Formula; Space group; System; Functional; Bulk modulus [GPa]
C16H4F6P2S2; P-1, No. 2; -; SevenNet-0+D3(BJ) (machine-learned potential); 17
TiNi6Pb; P4/mmm, No. 123; on the lattice of TiNi6Ge; PET-OMat-S (machine-learned potential); 257
Hf3Zr3FeSb2; P-62m, No. 189; -; PET-OMat-S (machine-learned potential); 112
MnIrCoPb; F-43m, No. 216; -; DFT-PBEsol; 185
Cd5MnPt6; Immm, No. 71; -; DFT-r2SCAN; 160
Ta2FeZn; P4/mmm, No. 123; -; DFT (LDA); 226
BaLi2Al; Cmcm; -; MACE-MPA-0 (machine-learned potential); 19
SrSnS3; Pm-3m, No. 221; at 12 GPa; vdW-DF-cx; 109
Ba5As2OSe; P4/mmm, No. 123; on the lattice of Ba5Sb2OSe; DFT-HSE06; 28
V3Ag; Pm-3m, No. 221; -; PET-OMAD-S (machine-learned potential); 164
elpasolite Cs2KCrF6; -; -; DFT-HSE06; 36
Co2Ag2Ni; I4mm, No. 107; -; EAM (force field); 124